Within DFT (r2SCAN), Ge replacing Si next to a vacant O site (GeSi–VO) in low quartz (silica) (charge 0) is found to have an O Bader charge (one atom, 3.3 Å from the defect center) of -1.63 e, an O Bader charge (one atom, 3.4 Å from the defect center) of -1.63 e, an O Bader charge (one atom, 3.5 Å from the defect center) of -1.63 e, a mean Bader charge on 2 Si atoms at 3.6 Å from the defect centre of 3.25 e, an O Bader charge (one atom, 3.7 Å from the defect center) of -1.63 e and a Si Bader charge (one atom, 4.0 Å from the defect center) of 3.26 e.